First-principles data

HfNiAl (P-62m), (10-10) surface, 11.8 Å film; DFT-PBEsol; near-Fermi-level density of states (DOS, window half-width ≈ 0.2 eV): 0.595 states/eV per atom
Li₂PbO₃ (010) (C2/c), film 13.9 angstroms in thickness; HSEsol; theoretical E_gap: 2.58 eV
InAl5As6 (P1), neutral Al vacancy (site 3 of 3), 36-atom cell, from the pure elements; DFT-PBEsol; ΔEf: 3.92 eV
YFe₄P₁₂ (Im3̄), Se substituting for P, x_Se = 8.33%; BEEF-vdW (remark: doubtful: the average over energy may be far from the value at the Fermi level itself, and can even change the other way); near-Fermi-level density of states (DOS, window half-width ≈ 0.4 eV): 0.143 states/eV per atom
Y₂RuIr₃Si₄ (C222); DFT-HSE06; near-Fermi-level density of states (DOS, window half-width ≈ 0.4 eV): 0.375 states/eV per atom
RuRh₂Co₂ (P3m1), Fe substituting for Co (next to 12 Co), x_Fe = 6.25%; DFT-r2SCAN; near-Fermi-level density of states (DOS, window half-width ≈ 0.4 eV): 1.127 states/eV per atom; degree of spin polarisation around EF: -13.36 %; total spin moment per cell: 34.54 Bohr magnetons; largest single-site spin moment (m_max): 3.039 Bohr magnetons
AgCu (P4/mmm); DFT-PBEsol (remark: without LO-TO splitting); highest phonon wavenumber at q = 0 (without LO–TO splitting): 241 cm^-1
Ti₃CN₂ (P4/nmm); DFT (LDA); near-Fermi-level density of states (DOS, window half-width ≈ 0.4 eV): 0.347 states/eV per atom
La2FeIr4Ge3 (P-4m2), neutral Ar interstitial, 30-atom cell; DFT-PBEsol (remark: not the ground state); near-Fermi-level density of states (DOS, window half-width ≈ 0.4 eV): 0.562 states/eV per atom; degree of spin polarisation around EF: -7.28 %; total spin moment per cell: 6.016 Bohr magnetons; largest single-site spin moment (m_max): 2.612 Bohr magnetons
Sc₂Ti₂Ni₈AlGa₃ (Cm); DFT-r2SCAN; volume per atom: 13.7 Å3/atom
Pd₅Sn (100) (C2/m), film 8.3 angstroms in thickness; HSEsol; near-Fermi-level density of states (DOS, window half-width ≈ 0.2 eV): 0.498 states/eV per atom
ZrNi₁₂ (I4/mmm), neutral Zr-on-Ni antisite (10-fold site), supercell of 26 atoms; DFT-PBEsol; near-Fermi-level density of states (DOS, window half-width ≈ 0.4 eV): 1.482 states/eV per atom; degree of spin polarisation around EF: -20.37 %; total spin moment per cell: 4.332 Bohr magnetons; largest single-site spin moment (m_max): 0.331 Bohr magnetons
NbW₂CrN₂ (P4mm); DFT-HSE06; theoretical E_gap: 0.00 eV
Mg₂Pb₅S₅Se₂ (Cm), neutral S vacancy (site 3 of 5), 42 atoms per supercell, pure elements as reference; PET-OMat-S (machine-learned potential); ΔEf: 1.99 eV
Sr4AuN2I (R-3m), Se substituting for I, 1 in 4; PET-OMat-S (machine-learned potential); energy of substitution: 0.63 eV
Ti₅TaIr₂ (P4̄m2), Ru substituting for Ir, 1 out of 8; MACE-MPA-0 (machine-learned potential); energy of substitution: 1.08 eV
Zn3CdSSe2Te (Ima2); DFT-PBEsol; theoretical E_gap: 0.46 eV
PdAu₇Ag₄ (P1̄), neutral Ag vacancy (next to 3 Ag and 9 Au), 24 atoms per supercell, pure elements as reference; SOGGA (remark: doubtful: it includes the strain energy of another functional's geometry); ΔEf: 1.28 eV
Nb3In (Pm-3n); DFT-r2SCAN; unit cell dimension a: 5.309 angstrom [measured: a = 5.303 Å (A15, high-pressure phase)]
LaCoPdSb₂ (Cmme), Ni substituting for Co, 1 out of 6; DFT-r2SCAN; unit cell dimension a: 6.449 angstrom; cell length b: 6.451 angstrom; c lattice constant: 10.14 angstrom; average bond length at the dopant site (5 nearest neighbors): 2.553 angstrom; per-atom volume change ΔV/V0: 0.268 %
monoclinic Pt₃Si, Ni substituting for Pt (site 1 of 3), 1 out of 24; PET-OMat-S (machine-learned potential); energy of substitution: 0.16 eV
Sn₃Ge₃Se₄Te₂ (Cm), Bi substituting for Te (next to 4 Ge and 2 Sn), 1 out of 6; DFT (LDA) (remark: doubtful); energy of substitution: 0.97 eV
Ga₂Te₅ (I4/m), Ta substituting for Te (3-fold site), 1 out of 20; DFT (LDA) (remark: doubtful: it includes the strain energy of another functional's geometry); energy of substitution: 3.29 eV
wurtzite ZnTe, Bi substituting for Zn, 1 out of 18; DFT-r2SCAN; energy of substitution: 2.79 eV
In₂AuCoSb₂ (112̄0) (R3̄m), film 4.4 angstroms in thickness; DFT-r2SCAN; mean nearest-neighbour distance: 2.572 angstrom; film thickness measured between the outermost atomic centers: 2.966 angstrom; smallest interatomic separation: 2.482 angstrom
ordered In₀.₇₅Ga₀.₂₅N (P3m1), Si substituting for N (site 2 of 4), 1 out of 16; rSCAN (remark: doubtful: it includes the strain energy of another functional's geometry); energy of substitution: 3.83 eV
MnIr₃ (Pm3̄m); SOGGA; near-Fermi-level density of states (DOS, window half-width ≈ 0.4 eV): 0.946 states/eV per atom; degree of spin polarisation around EF: 36.58 %; largest single-site spin moment (m_max): 2.302 Bohr magnetons
CoSb₂O₆ (101̄0) (P3̄1m), film 9.0 angstroms in thickness; DFT-PBEsol (remark: not the ground state); largest single-site spin moment (m_max): 2.603 Bohr magnetons
TiPd (110) (P4/mmm), film 3.9 angstroms in thickness; MACE-MPA-0 (machine-learned potential); surface energy γ: 1.74 J/m2
Ti₂Nb₃MoSi₂ (C2); PET-MAD-S 1.6 (machine-learned potential); volume per atom: 15.7 Å3/atom
Bi4Sb2SeTe8 (P3m1), neutral Te vacancy (site 2 of 8), 45-atom cell, from the pure elements; HSE06+D3(BJ) (remark: doubtful: it includes the strain energy of another functional's geometry); ΔEf: 2.19 eV
L12 FePd₃ (Pm3̄m); DFT-PBEsol; near-Fermi-level density of states (DOS, window half-width ≈ 0.4 eV): 1.028 states/eV per atom; degree of spin polarisation around EF: -49.31 %; largest single-site spin moment (m_max): 3.329 Bohr magnetons [measured: ordered moment 2.73 μB (AuCu3 type, for Fe, literature value, atomic order possibly incomplete)]